When a complex of B replacing Ga and a Ga-site vacancy (BGa–VGa) in wurtzite gallium(III) nitride (charge 0, C1 symmetry, local vibrational mode: the 2nd highest of 6) is calculated with r²SCAN (remark: the ground state's spin is unsure; may lie within the host's longitudinal optical band), the ¹¹B→¹⁰B isotope shift of the harmonic frequency for the defect's B atom is 14.6 cm^-1.
We ran r²SCAN on a complex of Mg replacing Si and a C-site vacancy (MgSi–VC) in 4H-carborundum (4H polytype, charge -2, Cs symmetry, local vibrational mode: the 2nd highest of 3, mostly of atoms other than the defect's Mg, in a phonon gap) (remark: its lab check passed, but had no case like this) and found that its ²⁴Mg → ²⁶Mg isotope shift of the harmonic frequency (defect Mg atom substituted) is -1.3 cm^-1.
We ran r²SCAN on a complex of Hf replacing Y and a H interstitial (Hf_Y–H_i) in bixbyite yttrium(III) oxide (charge 0, C1 symmetry, local vibrational mode: the 3rd highest of 3) and found that its H→D isotope shift of the defect's harmonic vibrational frequency is -246.3 cm^-1 and its harmonic H/D frequency ratio with the defect's H replaced by D is 1.354.
We ran r²SCAN on Si on Ga's site next to a vacancy of Ga in zinc-blende GaAs (F-43m) (charge 0, Cs symmetry, local vibrational mode: the 2nd highest of 3) (remark: the ground state's spin is unsure) and found that its ²⁸Si→³⁰Si isotope shift of the harmonic frequency for the defect's Si atom is -9.9 cm^-1.
We ran r²SCAN on a complex of N replacing O and Y replacing Zr (NO–YZr) in baddeleyite (zirconium oxide) (charge +4, at a 3-fold site of O, C1 symmetry, local vibrational mode: the 3rd highest of 3) (remark: its lab check passed, but had no case like this; the structure may be metastable in r2SCAN) and found that its ν_harm(¹⁵N) − ν_harm(¹⁴N) for isotopic substitution of the defect N is -4.6 cm^-1.
We ran r²SCAN on N on O's site next to Zr on Sc's site in cubic Sc2O3 (Ia-3) (charge 0, C1 symmetry, local vibrational mode: the only one) (remark: its lab check passed, but had no case like this) and found that its ν_harm(¹⁵N) − ν_harm(¹⁴N) for isotopic substitution of the defect N is -15.3 cm^-1.
When a complex of a single vacancy and a H interstitial (V_C–H_i) in carbon (Fd-3m, #227) (charge -2, Cs symmetry, local vibrational mode: the highest of 2, mainly a stretch of C-H) is calculated with r²SCAN (remark: may depend on the cell's size and k-points; rough, as the stretch pulls hard on its neighbours), the H→D isotope shift of the defect's harmonic vibrational frequency is -730.2 cm^-1, the harmonic H/D frequency ratio with the defect's H replaced by D is 1.356 and the ¹²C→¹³C isotope shift of the harmonic frequency for one C atom 1.10 Å from the defect's H is -8.3 cm^-1.
When a complex of a H interstitial and a H interstitial (H_i–H_i) in tetragonal stannous oxide (charge 0, C4v symmetry, local vibrational mode: the 2nd highest of 3, mainly a rattling of the whole H2 molecule) is calculated with r²SCAN (remark: rough, as the stretch pulls hard on its neighbours), the harmonic isotopic wavenumber shift for H → D substitution at both H sites of the defect is -242.2 cm^-1 and the harmonic H/D frequency ratio with both H atoms of the defect replaced by D is 1.396.